1. α-cristobalite SiO2(101) with 4.9 single silanols per nm², band of the Si-O stretch of OH bonded to Hf and Si (one mode per cell) at the reacting site after the step O-H* + HfBr4 → O-HfBr3* + HBr, 1.6 nm² cell: DFT-PBEsol (remark: such values missed their lab check in r2SCAN+rVV10; the product may have lower forms; less sure, as it couples to atoms that were held) harmonic vibrational frequency 802 cm^-1